Crystal; System; Method; Remark; Result
tetragonal (P42/nmc) HfO2 with Al on 6.25% of the cation sites and Nb on 6.25% of the cation sites; clamped to the polar phase's (001) plane at -2% biaxial strain, in its own lowest orientation, one quasi-random Hf28Al2Nb2O64 cell; r²SCAN+rVV10; the tetragonal cell is distorted, and is tetragonal only on average; mean bond length of Al 1.807 Å
BaTiO₃-based perovskite alloy with 4 Nd on the Ba sublattice and 4 Al on the Ti sublattice per 8 formula units; one SQS, cell shape and volume relaxed to zero stress, space group Cc; r²SCAN+rVV10; not checked against measurements; "mean bond length of Al 1.933 Å; shortest bond of Al 1.896 Å; effective coordination number of Al 6; largest displacement of Al from its ideal site 0.03 Å; largest displacement of O from its ideal site 0.28 Å"